Computed values

We ran r2SCAN on a Zn atom (neighbours O at 1.86, 1.95, 1.96 and 2.10 Å; nearest metal Zn at 2.62 Å; 2.49 Å from the defect) at interstitial H (charge +1; as a hydroxyl; nearest metals Zn at 2.4 Å, Zn at 2.5 Å, Zn at 2.6 Å, Zn at 2.8 Å and Zn at 2.8 Å) in amorphous gallium-zinc oxide (1:5 Ga:Zn) (remark: not checked against measurements; a learned potential made the glass; without the cell's charged background, about 0.2 eV higher per unit of positive charge; with the core hole its sign may differ) and found that its initial-state ΔBE(Zn 1s) vs. the Zn mean in the defect-free film is -0.26 eV and its initial-state Zn 1s core-level binding energy shift relative to the same atom in the defect-free structure is 0.29 eV.

We ran RPBE ΔSCF on r2SCAN+rVV10 geometries on a surface Ir atom (bonded to 9 Ir, and to Cl of the adsorbate; 0.1 Å above the adsorbate-free surface's top heavy atom) beside intact adsorbed SiMe2Cl2 on adsorbate-free Ir (111) facet (areal coverage of 0.98 per square nanometer) (remark: its lab check passed, but had no case like this; at best metastable, as a reacted form is lower) and found that its Ir 4f7/2 binding energy (referenced to the Fermi level, calibrated to one measured line) is 60.48 eV and its ΔBE(Ir 4f7/2) vs. the substrate peak is -0.33 eV.

When the aqueous conversion of [Ce(C2H4NO2)(H2O)6]²⁺ (dodecahedral, doublet, ligand bound by 1 O on N and 1 carbonyl O, protonated at amide N) to [Ce(C2H4NO2)(H2O)7]²⁺ (capped square antiprismatic, doublet, ligand bound by 1 O on N and 1 carbonyl O, protonated at amide N) (balanced by liquid water; ligand, in any protonation state: acetohydroxamate) is calculated with PBE0-D3(BJ)/SMD//B3LYP-D4 with no outer waters (remark: not checked against measurements), the standard free energy change ΔG° at 25 °C is 1.5 kJ/mol.

When the S-Al pair (SO–AlSi) in α-quartz SiO2 (charge 0, spin 1/2, about C1 symmetry, nucleus: O with 1 Si at 1.59 Å and 1 Al at 1.69 Å, 3.01 Å from the atom with the most spin) is calculated with PBEsol on HSE06 geometries, the ¹⁷O A_iso is -0.24 MHz, the axial component of the ¹⁷O hyperfine tensor, (A∥ − A_iso)/2 is -4.77 MHz, the eQV_zz/h at the ¹⁷O nucleus is -3.55 MHz and the Voronoi spin population of the atom is 0.029 electrons.

When an O atom (bonded to 4 In; 3.09 Å from the defect) at an O vacancy holding one H (charge +1; as H on metal; the missing O was bonded to 2 In and 2 Zn; nearest metals In at 1.9 Å, Zn at 2.0 Å, Zn at 2.4 Å, In at 2.6 Å and Ga at 3.5 Å) in amorphous indium gallium zinc oxide with an atomic ratio of In:Ga:Zn = 5:1:3 is calculated with HSE06 on r2SCAN geometries (remark: such values missed their lab check; a learned potential made the glass), the ¹⁷O quadrupolar coupling constant C_Q is 2.19 MHz.

When an O atom (bonded to 3 In and 1 Zn; 2.78 Å from the defect) at interstitial H (charge -1; as H on metal; nearest metals Ga at 1.7 Å, In at 1.9 Å, Ga at 2.8 Å, Ga at 3.0 Å and Ga at 3.0 Å) in amorphous In-Ga-Zn oxide (In:Ga:Zn = 2:3:1) is calculated with LAK on r2SCAN geometries (remark: such values missed their lab check; a learned potential made the glass; usually not the lowest form at this charge), the ¹⁷O quadrupolar coupling constant C_Q is 2.78 MHz.

When CHOH* on CO-precovered Rh(211), 9.4 CO nm⁻² (slab cell with a surface area of 1.07 nm²) is calculated with r2SCAN+rVV10//rev-vdW-DF2 (remark: the same calculation in rev-vdW-DF2 missed its lab check on clean surfaces; an adsorbed state may be short-lived; the slab's lower magnetic state isn't used), the adsorption energy difference from the bare surface (positive if weaker) is 0.45 eV.

We ran HSE06 on diffusion of In-site Be via In vacancies in InP (path: the lowest for long-range travel, charge -4) (remark: the pair may not be bound; the same calculation in r2SCAN missed its lab check) and found that its migration volume ΔV_m = ∂E_m/∂P is 9.1 Å3, its strain derivative of the migration barrier for biaxial strain in the (001) plane (tensile positive), minimum over orientations is -60 meV/%, its maximum ∂E_m/∂ε_biax over orientations, (001) plane, tensile strain positive is 11 meV/%, its min. dE_m/dε over orientations (uniaxial stress ∥ [110], tensile ε > 0) is -49 meV/% and its highest change in migration barrier per unit tensile strain over all orientations, uniaxial stress along [110] is 36 meV/%.

We ran r2SCAN+rVV10//rev-vdW-DF2 on the reaction Ni(tmeda)* → Ni* + tmeda* on Ni/Si-terminated NiSi(010) (axes b < a < c) (tmeda: tetramethylethylenediamine) (remark: this method puts whole depositions too far uphill) and found that its ΔE of reaction with adsorbates at infinite separation is 0.31 eV.

When the band of the symmetric Ru-C stretch of CH2 bonded to C and three Ru (mixed with the skeletal bend at Ru bonded to C and 9 Ru; one mode per cell) at the reacting site before the step ZnEt* → Zn* + Et* (earlier: ZnEt2 dissociates at its bond to Et) on bare (0001)-oriented Ru (1.0 nm² per periodic cell) is calculated with r2SCAN+rVV10 (remark: such values missed their lab check in r2SCAN+rVV10), the vibrational frequency in the harmonic approximation is 363 cm⁻¹ and the ν̃_harm with H replaced by ²H is 341 cm⁻¹.

We ran r2SCAN on Ca on Al's site in Al8SbAs7 (F-43m) (an ordered alloy, on the 16e site with 4 As neighbours at a mean 2.48 Å) and found that its Q_Bader(Ca), q = -1 is 1.42 e.

We ran HSE06 on Mn migration by the interstitial mechanism in theta-Al2O3 (C2/m) (path: the lowest for long-range travel along one line, charge +2) (remark: not checked against measurements) and found that its migration barrier is 0.76 eV and its migration volume ΔV_m = ∂E_m/∂P is 1.0 Å3.

We ran r2SCAN on an In atom (bonded to 5 O; 3.22 Å from the defect) at interstitial H (charge -1; as H on metal; nearest metals In at 1.7 Å, In at 3.1 Å, In at 3.1 Å, In at 3.2 Å and In at 3.5 Å) in amorphous In2O3 (remark: such values missed their lab check, which had only other elements; a learned potential made the glass; usually not the lowest form at this charge; includes a lasting rearrangement of the glass) and found that its quadrupole coupling constant C_Q of ¹¹⁵In is 364 MHz and its electric field gradient asymmetry parameter is 0.68.

When α-PbO2-type TiO2 co-doped with 1 Dy on Ti sites and 1 F on O sites in 16 formula units (minimum-energy configuration among those examined, symmetry P1, at zero applied stress) is calculated with HSE06 on r2SCAN+rVV10 geometries (remark: not checked against measurements; the α-PbO2-type cell's phonons weren't tested; 4f levels left out), the theoretical VBM–CBM gap is 4.33 eV.

We ran r2SCAN on iodine trapped by the carbon vacancy in TaC (Fm-3m, #225) (remark: not checked against measurements; the small cell strains the interstitial, raising its energy; the small cell strains the trapped impurity, raising its energy) and found that its log₁₀(N_vac/N_host) for a trapped I fraction of 0.5 at T = 100 °C is -71.1, its log₁₀(N_vac/N_host) for a trapped I fraction of 0.5 at T = 400 °C is -39.1 and its log₁₀(N_vac/N_host) for a trapped I fraction of 0.5 at T = 800 °C is -24.2.

We ran r2SCAN on Fe on Hf's site in HfSiO4 (I41/amd) (in its lowest form at each charge) (remark: the supercell may bias an open shell's anisotropy; not checked against measurements) and found that its gradient of formation energy against tensile biaxial strain, (001) plane, charge -2, p-type limit (E_F at VBM) is -41 meV/% and its strain derivative of the defect formation energy under uniaxial tension along [100], charge state -2, Fermi level at the VBM is -19 meV/%.

We ran transition-state theory on r2SCAN+rVV10 on the etch step (*N)GeF3 + HF(g) → *NH + GeF4(g) (HF breaking the last Ge-N back bond; once the site has reacted with 2 HF; Ge in place of the reacting Si atom; the site also has a dative bond to *NH; the site also has a dative bond to *NH2) on β-Si3N4(0001) (NH2: 6.0 nm⁻², NH: 6.0 nm⁻²) (A_cell = 1.50 nm²) (remark: this method missed its lab check on barriers; a higher saddle may lie on the way; other bonds change too; the reference surface relaxed to a lower form) and found that its log10 of the reaction rate per free site in s⁻¹ from the gas phase at 1 Torr and 250 °C is -4.6, its log10 of the reaction rate per free site in s⁻¹ from the gas phase at 1 Torr and 600 °C is -1.2, its decadic logarithm of the barrier-crossing rate constant in s⁻¹ from the adsorbed state at 25 °C is -13.1, its decadic logarithm of the barrier-crossing rate constant in s⁻¹ from the adsorbed state at 250 °C is -1.5 and its decadic logarithm of the barrier-crossing rate constant in s⁻¹ from the adsorbed state at 600 °C is 4.7.

We ran r2SCAN on an O atom (neighbours In at 2.05 Å (which has 5 O), In at 2.06 Å (5 O), In at 2.13 Å (6 O)) in amorphous In-Zn oxide (In:Zn = 5:1) (defect-free, quenched sample 3) (remark: not checked against measurements; a learned potential made the glass) and found that its initial-state ΔBE(O 1s) vs. the O mean in the defect-free film is -0.37 eV.

When an ordered monolayer of the carboxylic acid C8H8O2 (R-COOH → RCOO* + ½ H2, R = benzyl) on bare Mo(110) (3.58 molecules per nm², 1 per cell) is calculated with rev-vdW-DF2 (remark: a carboxylate has bent over, and binds through its carbon too), the average number of bonds anchoring the adsorbate to the surface is 8 per molecule, the average O–Mo bond length (molecule–surface) is 2.21 angstrom and the average C–Mo bond length (molecule–surface) is 2.50 angstrom.

When P incorporated on the Mg sublattice (PMg) in ordered Mg0.5Zn0.5O (Pmc2_1, #26) (alloy with an ordered atomic arrangement) is calculated with DD-RSH-CAM (remark: this charge state isn't settled), the distance between P and its nearest neighbor O in the +3 charge state is 1.54 angstrom, the magnitude of the P displacement from its lattice site for defect charge +3 is 0.05 angstrom, the distance between P and its nearest neighbor O in the +2 charge state is 1.54 angstrom, the magnitude of the P displacement from its lattice site for defect charge +2 is 0.05 angstrom, the distance between P and its nearest neighbor O in the +1 charge state is 1.61 angstrom and the magnitude of the P displacement from its lattice site for defect charge +1 is 0.13 angstrom.

We ran HSE06 on a Si atom (bonded to 4 O at 1.58 to 1.62 Å; 3.8 Å from the defect's centre; 3.3 Å into the amorphous SiO2 from the other interface) at interstitial C (charge +2; 3.9 Å into the amorphous SiO2 from the interface) in a stack of SiO2 layer on the 4H-SiC(11-20) surface (remark: one small model of the interface; includes a wider rearrangement of the stack; not converged with the cell's size) and found that its IAO partial charge on Si in the ground state is 1.86 e.

We ran PBE0-D3(BJ)/SMD//B3LYP-D4 on the aqueous cleavage of the Ge-S bond of Ge(OH)3-SGeH3 (a cluster model of sulfur-passivated germanium) by HF (3 further explicit waters, etchant at 1 mol/L, associative path) (remark: this method missed its lab check) and found that its overall free-energy barrier ΔG‡ (25 °C, largest climb from the reactants or any earlier minimum) is 67.3 kJ/mol and its log10 of the Eyring rate constant per bond (s⁻¹) at 25 °C and 1 M etchant is 1.0.

When vacancy-assisted La migration in Ni3Si (Pm-3m, #221) (Ni-site species + V_Ni pair, chemical-potential range cut off by elemental precipitation or spontaneous vacancies, stability against other compounds not imposed) is calculated with r2SCAN (remark: this method missed its lab check; an upper bound; diffusion in real samples may be far faster), the Ni-rich activation energy for diffusion via equilibrium vacancies is 1.64 eV and the Si-rich activation energy for diffusion via equilibrium vacancies is 1.06 eV.

When In migration by the interstitial mechanism in NbC (Fm-3m) is calculated with RPBE on r2SCAN geometries (remark: not checked against measurements; the ideal crystal is unstable in this method), the migration barrier in all three dimensions is 3.58 eV, the transition-state solution energy of In, highest saddle, vs. elemental bulk In is 14.35 eV, the ΔE (true interstitial − most stable form, on a host atom's site) is 2.03 eV and the migration barrier for purely interstitial diffusion, without occupying a host lattice site is 1.55 eV.

When amorphous indium gallium zinc oxide (In:Ga:Zn = 10:1:1 in atomic ratio) with interstitial hydrogen (E_F at CBM, ½H2 as reference state, 177-atom structure no. 4) is calculated with r2SCAN (remark: a learned potential made the glass; the activation energy is too high, to judge by measurements), the sum of the lowest formation energy and the long-range migration barrier, charge +1 is -0.24 eV.

We ran r2SCAN+rVV10 on the etch step Cl2(g) → Cl (on its neighbour Ge) + Cl (on the site's own Ge), with the surface's Ge-Ge (the named bond) parted (the first reaction of Cl2 near the Ge-Ge back bond of (*Ge)2GeF2; once the site has reacted with 1 F2) on Ge(111) with one F on each top Ge atom (1.25 nm² slab cell) (remark: an adsorbed atom starts beneath the surface) and found that its Cl-Cl interatomic distance at the saddle point, a bond the reaction breaks is 2.26 angstrom and its ν_imag of the transition state (lower bound) is 60 cm⁻¹.

We ran HISS on interstitial H in rutile TiO2 (P42/mnm) (net spin 0 μB at charge +1 and 1 μB at charge 0) (remark: depends on the cell's size; such values missed their lab check) and found that its reorganization energy in charge state +1, from the optimized geometry of charge state 0 is 1.18 eV, its Huang-Rhys parameter for charge state +1, from the relaxed geometry of charge state 0 is 21, its effective vibrational quantum ħΩ at charge +1 along the generalized coordinate Q between charge states +1 and 0 is 51 meV and its effective vibrational quantum ħΩ at charge 0 along the generalized coordinate Q between charge states +1 and 0 is 49 meV.

We ran HSE06 + one-dimensional multiphonon theory on P on Si's site next to a vacancy of C in 4H-SiC (P63mc) (on the hexagonal site of Si and the quasi-cubic site of C, net spin 0 μB at charge +3 and 1 μB at charge +2, in a metastable form at charge +2) (remark: the pair isn't bound at some charges; the repulsion is overstated; such values missed their lab check badly, and real capture can be far faster) and found that its hole capture cross-section σ_p at 300 K via direct multiphonon emission, defect charge q = +2 before capture is 5e-19 cm², its hole capture cross-section σ_p at 150 K via direct multiphonon emission, defect charge q = +2 before capture is 1.9e-20 cm², its hole capture cross-section σ_p at 450 K via direct multiphonon emission, defect charge q = +2 before capture is 2.3e-18 cm², its nonradiative hole capture coefficient at 300 K, direct multiphonon emission, for a centre initially in charge state +2 is 4.6e-12 cm³/s and its apparent activation energy E_σ for hole capture at charge +2, from the cross-section near 300 K is 0.11 eV.

We ran r2SCAN molecular dynamics on the recoil ejection of O from the surface of initially clean Al(110) with 8.9 O atoms added per nm² (one trajectory with 11.0 eV imparted along the outward normal to the topmost atom, O, held to the surface by 2 O-Al bonds, 0.90 nm² surface cell at 0 K) and found that its peak restoring force on O is 5.91 eV/Å, its outward z-displacement of O at max. force is 0.98 angstrom, its zenith angle of the direction of travel as the ejected O clears the surface is 40 deg, its kinetic energy of the outgoing oxygen atom transverse to the surface normal as it comes free is 0.36 eV, its kinetic energy E_k of the slab as the oxygen atom comes free of the surface is 0.92 eV and its largest slab-atom displacement at the moment the ejected O comes clear is 0.58 angstrom.

We ran ωB97X-D3(BJ) on the transition state for the gas-phase protolysis reaction Mo(CH2CHCH2)4 + HI → Mo(CH2CHCH2)3I + CH3CHCH2 (singlet PES, step 1/2) and found that its length of the Mo–C bond that is cleaved in the reaction is 2.31 angstrom, its molybdenum-carbon bond order from Mayer analysis for the bond that the reaction breaks is 1.50, its length of the H–I bond that is cleaved in the reaction is 1.96 angstrom, its hydrogen-iodine bond order from Mayer analysis for the bond that the reaction breaks is 0.53, its r(Mo–I) for the bond made in the reaction is 5.35 angstrom and its Mo-I MBO (bond formed on reaction) is 0.09.

We ran r2SCAN on an O atom (bonded to 2 In and 2 Zn; 3.52 Å from the defect) at interstitial H (charge +1; as a hydroxyl; nearest metals Zn at 2.4 Å, In at 2.5 Å, In at 2.6 Å, In at 2.7 Å and In at 3.0 Å) in amorphous indium gallium zinc oxide with an atomic ratio of In:Ga:Zn = 5:1:6 (remark: such values missed their lab check; a learned potential made the glass; the structure isn't a minimum in HSE06) and found that its ¹⁷O quadrupolar coupling constant C_Q is 3.32 MHz and its electric field gradient asymmetry parameter is 0.53.

We ran HSE06 on W incorporated on the In sublattice (WIn) in InGaZnO4 (P2/m, #10) (Ga and Zn ordered in rows, charge +1, spin 1, on the In site with 6 O at a mean 2.19 Å, about C2h symmetry, nucleus: Ga with 5 O at 1.86 to 2.16 Å, 3.61 Å from the atom with the most spin, mean of 2 alike) (remark: sensitive to the k-mesh; rough, as it's sensitive to the k-mesh; the isotropic part lacks core polarization) and found that its ⁶⁹Ga principal hyperfine coupling constant (smallest in magnitude) is 14.4 MHz, its intermediate-magnitude principal value of the ⁶⁹Ga hyperfine tensor is 14.4 MHz and its largest-magnitude principal value of the ⁶⁹Ga hyperfine tensor is 16.6 MHz.